Calculated properties

DFT (PBE) predicts that LuCuHgSe3 in R3m has a net magnetic moment μ of 0.00 μB/atom.